DFT results

vanadium tetraphosphide (space group C2/c, #15), +1% biaxial strain parallel to (100); PET-MAD-S 1.6 (machine-learned potential); cell volume per atom 16 Å³/atom
Li2BaCrO4 (space group I-42m, #121), keeping the Li2SrCrO4 lattice; AM05+U; max. atomic spin moment m_s 1.972 Bohr magnetons
Pb2NbO4 (space group I4/mmm, #139); DFT (PBEsol); cell volume per atom 15 Å³/atom
CoPtNi4 (space group C2/m, #12); EAM (force field); minimum optical phonon frequency ω_min at the Γ point (imaginary modes negative) 119.5 cm^-1